Simulation summary

| Formula | Symmetry | System | Theory | Remark | Result |
|---|---|---|---|---|---|
| Mn5Si3-type Zr5Si3 | P63/mcm | Ir substituting for Zr (8-fold site), 1 in 20 | PBEsol | - | DOS within ~0.4 eV of E$_{F}$ 0.599 states/eV per atom |
| Ti9VSi6 | P312 | neutral Ti interstitial, 32-atom cell | BLYP | - | DOS within ~0.4 eV of E$_{F}$ 0.738 states/eV per atom |
| GaTi$_{2}$ | No. 139 | $\mathrm{Si_{Ga}}$, on 1 of 9 sublattice sites | r²SCAN | - | DOS within ~0.4 eV of E$_{F}$ 0.700 states/eV per atom |
| AlAg$_{5}$ | No. 65 | $\mathrm{Vac_{Ag}}^{0}$ (site 2 of 3), calculated in a cell of 36 atoms | r²SCAN | - | DOS within ~0.4 eV of E$_{F}$ 0.290 states/eV per atom |
| Ni2AgIn | P-6m2 | Cu substituting for Ag (site 2 of 3), 1 in 9 | r²SCAN+SOC | - | DOS within ~0.4 eV of E$_{F}$ 0.904 states/eV per atom |
| In$_{2}$Te$_{3}$ (indium sesquitelluride) | No. 164 | - | r²SCAN+rVV10 | - | DOS within ~0.4 eV of E$_{F}$ 0.421 states/eV per atom |
| Ni$_{3}$Pt$_{2}$Fe$_{3}$Mn$_{2}$ | No. 99 | $\mathrm{Au_{Ni}}$ (site 2 of 3), x_Au = 8.33% | PBEsol | not the ground state | DOS within ~0.4 eV of E$_{F}$ 1.045 states/eV per atom; spin polarisation in the vicinity of the Fermi level -14.11 %; net spin magnetic moment per cell 63.38 μB; largest atomic spin magnetic moment 3.054 μB |
| MoW$_{2}$NbS$_{8}$ | No. 25 | $\mathrm{Vac_{W}}^{0}$ (site 1 of 2), calculated in a cell of 24 atoms | GFN1-xTB (tight binding) | - | DOS within ~0.4 eV of E$_{F}$ 0.540 states/eV per atom |
| Pd12CuSn6 | R-3 | neutral N interstitial, 38-atom cell | PBEsol | - | DOS within ~0.4 eV of E$_{F}$ 0.363 states/eV per atom |
| Sn$_{2}$AuPd$_{3}$Sb$_{6}$ | No. 148 | $\mathrm{Cu_{Pd}}$, on 1 of 6 sublattice sites | BLYP | - | DOS within ~0.4 eV of E$_{F}$ 0.460 states/eV per atom |
| GaCu$_{2}$RuSc$_{4}$ | No. 166 | $\mathrm{Sn_{Ga}}$, on 1 of 4 sublattice sites | BEEF-vdW | - | DOS within ~0.4 eV of E$_{F}$ 0.644 states/eV per atom |
| Ga$_{3}$Pt$_{4}$La$_{2}$Si | No. 115 | $\mathrm{Pt_{Ga}}^{0}$ (5-fold site), calculated in a cell of 30 atoms | HSE06 | - | DOS within ~0.4 eV of E$_{F}$ 0.446 states/eV per atom |
| InSbO$_{2}$ | No. 166 | - | TM | doubtful | DOS within ~0.4 eV of E$_{F}$ 0.169 states/eV per atom |
| Al$_{6}$Ag$_{6}$La | No. 12 | $\mathrm{Al_{Ag}}^{0}$ (site 1 of 3), calculated in a cell of 26 atoms | r²SCAN | - | DOS within ~0.4 eV of E$_{F}$ 0.310 states/eV per atom |
| Al$_{9}$MoNbTa | No. 42 | $\mathrm{Vac_{Al}}^{0}$ (next to 8 Al, 2 Mo and 2 Ta), calculated in a cell of 36 atoms | r²SCAN | - | DOS within ~0.4 eV of E$_{F}$ 0.179 states/eV per atom |
| YAuBi2 | P4/mmm | - | LDA | - | DOS within ~0.4 eV of E$_{F}$ 0.505 states/eV per atom |
| Cu$_{8}$Ni$_{4}$Sr | No. 12 | $\mathrm{Zn_{Ni}}$, on 1 of 8 sublattice sites | BEEF-vdW | - | DOS within ~0.4 eV of E$_{F}$ 0.539 states/eV per atom |
| Cu$_{6}$As$_{2}$PS$_{7}$ | No. 9 | middle dopant pair | PBEsol | - | DOS within ~0.4 eV of E$_{F}$ 0.337 states/eV per atom; E$_{int}$ of the pair (< 0 for attraction) 0.014 eV |
| AlIn$_{3}$N$_{2}$As$_{2}$ | No. 8 | $\mathrm{Sn_{In}}$ (next to 1 N), on 1 of 12 sublattice sites | r²SCAN+rVV10 | - | DOS within ~0.4 eV of E$_{F}$ 0.105 states/eV per atom |
| Zn$_{2}$ScLa | No. 123 | $\mathrm{O_{i}}^{0}$, calculated in a cell of 32 atoms | HSE12s | - | DOS within ~0.4 eV of E$_{F}$ 0.694 states/eV per atom |
| Cu$_{4}$AuZr | No. 216 | $\mathrm{Au_{Cu}}^{0}$, calculated in a cell of 24 atoms | vdW-DF2 | - | DOS within ~0.4 eV of E$_{F}$ 0.458 states/eV per atom |
| Ir$_{7}$Y$_{4}$Ge$_{6}$ | No. 229 | $\mathrm{Sn_{Ge}}$, x_Sn = 16.7% | HSE06 | - | DOS within ~0.4 eV of E$_{F}$ 0.273 states/eV per atom |
| W$_{2}$MoNb | No. 44 | - | r²SCAN | - | DOS within ~0.4 eV of E$_{F}$ 0.420 states/eV per atom; excess enthalpy over a mechanical mixture of Immm NbMo$_{3}$ and Immm NbW$_{3}$ 12.32 meV atom⁻¹ |
| CuNi$_{3}$S$_{8}$ | No. 148 | $\mathrm{Vac_{S}}^{0}$ (next to 1 Cu, 2 Ni and 1 S), calculated in a cell of 24 atoms | PBEsol | - | DOS within ~0.4 eV of E$_{F}$ 0.631 states/eV per atom; spin polarisation in the vicinity of the Fermi level -1.79 %; net spin magnetic moment per cell 0.705 μB; largest atomic spin magnetic moment 0.377 μB |